Calculated properties

At the HSEsol level, a neutral vanadium monovacancy (v_V) (6-fold site) in GaV₃C₂ (P6₃/mmc) (calculated in a cell of 48 atoms) shows an average DOS within approximately ±0.4 eV of the Fermi level of 0.378 states/eV per atom.
At the DFT-PBEsol level, the Sn₂Se₃ (101̄1) surface (R3̄c) (thickness t = 5.8 Å) shows an ionization potential (IP) of 5.02 eV.
According to r²SCAN+D3(BJ), a neutral F interstitial in GaAl6P6As (R3m) (42-atom cell, from the pure elements) has a ΔEf of -2.04 eV.
According to DFT (LDA), YRhZn (P-62m) has an average DOS within approximately ±0.2 eV of the Fermi level of 0.529 states/eV per atom.
At the r²SCAN+rVV10 level, Sc₂GeSb₂Te₇ (P3̄m1) shows a cell parameter a of 4.200 angstrom and a lattice constant c of 24.17 angstrom.
According to DFT-PBEsol, the (11-20) surface of LaAu2ZnGa2 (P-3m1) (8.8 Å film) has a workfunction of 4.05 eV.
According to hybrid DFT (HSE06), neutral interstitial nitrogen (Nᵢ) in In₃CuAu₁₂ (Amm2) (pure-element reservoirs, 32-atom supercell) (remark: doubtful: it includes the strain energy of another functional's geometry) has a ΔEf of 3.82 eV.
According to hybrid DFT (HSE06), Na₂CS₃ (C2/c) has a computed widest gap in the density of states around EF of 2.207 eV and a computed energy separation between the highest filled and lowest empty states of 2.207 eV.
At the EAM (force field) level, the Mo₃Ti₄ (010) surface (Cm) (thickness t = 6.3 Å) shows an E_surf of 1.91 J m-2.
According to DFT (r2SCAN), RhMg₂Sr (Cmcm) has a cell parameter a of 4.325 angstrom, a unit cell dimension b of 11.22 angstrom, a lattice constant c of 8.075 angstrom, a density ρ of 4.052 g/cm^3, an average distance from each atom to its closest neighbor of 2.831 angstrom and a shortest interatomic contact of 2.716 angstrom.
At the hybrid DFT (HSE06) level, Pt substituting for Ru (site 5 of 5) in RuIr (Cm) (1 in 15) shows an average DOS within approximately ±0.4 eV of the Fermi level of 0.762 states/eV per atom.
According to LDA+U, WCrInScO₈ (P3m1) has an average volume per atom of 15.9 Å³ per atom.